Hf<sub>2</sub>O<sub>16</sub>SnTi<sub>4</sub>Zr (space group C2, #5)
functional: PBE
remark: doubtful: the cell and its end members may not have kept one structure
energy of mixing from HfZrTi2O8 and HfSnTi2O8 in the I-4 structure: -0.032 meV/atom